[r2SCAN meta-GGA] CsAlVF6 (F-43m, cubic): crystallographic density Dx = 4.15 g/cm3, decomposition energy (negative if stable) = 131 meV/atom, cohesive energy = 4.90 eV/atom